- the gas-phase reaction GeF4(NMe3) → GeF4 + NMe3: ωB97M-V//PBE0-D3(BJ) (remark: not checked against measurements) BDE_298 94.1 kJ mol⁻¹, Gibbs free energy change of the reaction at 298 K and 1 bar 43 kJ mol⁻¹, Gibbs free energy change of the reaction at 500 K and 1 bar 9 kJ mol⁻¹, Gibbs free energy change of the reaction at 700 K and 1 bar -25 kJ mol⁻¹
- gas-phase reaction SnMe3Cl → SnMe2Cl + Me: ωB97M-V//PBE0-D3(BJ) BDE_298 291.1 kJ mol⁻¹, Gibbs free energy change of the reaction at 298 K and 1 bar 242 kJ mol⁻¹, Gibbs free energy change of the reaction at 500 K and 1 bar 208 kJ mol⁻¹, Gibbs free energy change of the reaction at 700 K and 1 bar 173 kJ mol⁻¹
- gas-phase reaction Co(acac)(C4H6) → Co(acac) + butadiene, C4H6: butadiene, acac: acetylacetonato: ωB97M(2)//PBE0-D3(BJ) (remark: not checked against measurements; a ground state's spin is unsure) BDE_298 218.4 kJ mol⁻¹
- the gas-phase reaction Si(NEt2)4 → Si(NEt2)3 + NEt2: r2SCAN-D4//PBE0-D3(BJ) (remark: not checked against measurements) BDE_298 367.7 kJ mol⁻¹
- gas-phase reaction Si(NCO)(OMe)3 → Si(OMe)3 + NCO: ωB97M(2)//PBE0-D3(BJ) (remark: not checked against measurements) BDE_298 540.4 kJ mol⁻¹
- gas-phase reaction V(NtBu)(OH)3 → V(NtBu)(OH)2 + OH: r2SCAN-D4//PBE0-D3(BJ) (remark: not checked against measurements) BDE_298 416.6 kJ mol⁻¹
- gas-phase reaction TeMe(OMe) → TeMe + OMe: ωB97M(2)//PBE0-D3(BJ) (remark: not checked against measurements; spin-orbit coupling is treated only roughly) BDE_298 214.6 kJ mol⁻¹
- gas-phase reaction SnH2(AsH3) → SnH2 + AsH3: ωB97M(2)//PBE0-D3(BJ) (remark: not checked against measurements) BDE_298 52.9 kJ mol⁻¹
- gas-phase reaction HfCl4(NMe3) → HfCl4 + NMe3: CCSD(T)//PBE0-D3(BJ) (remark: not checked against measurements) BDE_298 106.5 kJ mol⁻¹
- gas-phase reaction GeMe3(NMe2) → GeMe2(NMe2) + Me: r2SCAN-D4//PBE0-D3(BJ) BDE_298 291.0 kJ mol⁻¹
- the gas-phase reaction PH2(NH2) → PH2 + NH2: ωB97M-V//PBE0-D3(BJ) (remark: not checked against measurements) BDE_298 324.8 kJ mol⁻¹, Gibbs free energy change of the reaction at 298 K and 1 bar 281 kJ mol⁻¹, Gibbs free energy change of the reaction at 500 K and 1 bar 250 kJ mol⁻¹, Gibbs free energy change of the reaction at 700 K and 1 bar 220 kJ mol⁻¹
- the gas-phase reaction W(CF3)Cl5 → WCl5 + CF3: r2SCAN-D4//PBE0-D3(BJ) (remark: spin-orbit coupling is treated only roughly) BDE_298 95.6 kJ mol⁻¹
- the gas-phase reaction PHMe2 → PMe2 + H: ωB97M-V//PBE0-D3(BJ) BDE_298 336.0 kJ mol⁻¹, Gibbs free energy change of the reaction at 298 K and 1 bar 302 kJ mol⁻¹, Gibbs free energy change of the reaction at 500 K and 1 bar 278 kJ mol⁻¹, Gibbs free energy change of the reaction at 700 K and 1 bar 253 kJ mol⁻¹
- gas-phase reaction BBr3 → BBr2 + Br: PBE0-D3(BJ) (remark: not checked against measurements) BDE_298 405.6 kJ mol⁻¹, ΔS(298 K, 1 bar) for the reaction 144 J/(mol K)
- gas-phase reaction HfCl4(py) → HfCl4 + pyridine, py: pyridine: CCSD(T)//PBE0-D3(BJ) (remark: not checked against measurements) BDE_298 98.6 kJ mol⁻¹
- gas-phase reaction SiCl3(hmds) → SiCl3 + hmds, hmds: bis(trimethylsilyl)amido: ωB97M-V//PBE0-D3(BJ) (remark: not checked against measurements) BDE_298 479.1 kJ mol⁻¹, Gibbs free energy change of the reaction at 298 K and 1 bar 412 kJ mol⁻¹, Gibbs free energy change of the reaction at 500 K and 1 bar 366 kJ mol⁻¹, Gibbs free energy change of the reaction at 700 K and 1 bar 320 kJ mol⁻¹
- gas-phase reaction ZrH(OMe)3 → ZrH(OMe)2 + OMe: r2SCAN-D4//PBE0-D3(BJ) (remark: not checked against measurements) BDE_298 474.2 kJ mol⁻¹
- gas-phase reaction MoO2Cl2(NHMe2) → MoO2Cl2 + HNMe2: ωB97M(2)//PBE0-D3(BJ) (remark: this method missed its lab check) BDE_298 95.8 kJ mol⁻¹
- gas-phase reaction WI3 → WI2 + I: r2SCAN-D4//PBE0-D3(BJ) BDE_298 295.1 kJ mol⁻¹
- gas-phase reaction MgCl(SMe) → MgCl + SMe: CCSD(T)//PBE0-D3(BJ) (remark: not checked against measurements) BDE_298 306.4 kJ mol⁻¹
- gas-phase reaction GaH2(NHtBu) → GaH2 + NHtBu: ωB97M-V//PBE0-D3(BJ) (remark: not checked against measurements) BDE_298 363.0 kJ mol⁻¹, Gibbs free energy change of the reaction at 298 K and 1 bar 310 kJ mol⁻¹, Gibbs free energy change of the reaction at 500 K and 1 bar 274 kJ mol⁻¹, Gibbs free energy change of the reaction at 700 K and 1 bar 237 kJ mol⁻¹
- gas-phase reaction Cu(acac)(C2H4) → Cu(acac) + C2H4, acac: acetylacetonato: PBE0-D3(BJ) (remark: this method missed its lab check) BDE_298 162.0 kJ mol⁻¹, ΔS(298 K, 1 bar) for the reaction 162 J/(mol K)
- gas-phase reaction Mo(iBu)F5 → MoF5 + iBu: ωB97M-V//PBE0-D3(BJ) BDE_298 102.9 kJ mol⁻¹, Gibbs free energy change of the reaction at 298 K and 1 bar 38 kJ mol⁻¹, Gibbs free energy change of the reaction at 500 K and 1 bar -7 kJ mol⁻¹, Gibbs free energy change of the reaction at 700 K and 1 bar -50 kJ mol⁻¹
- gas-phase reaction Si(NHtBu)(OMe)3 → Si(OMe)3 + NHtBu: CCSD(T)//PBE0-D3(BJ) (remark: not checked against measurements) BDE_298 462.1 kJ mol⁻¹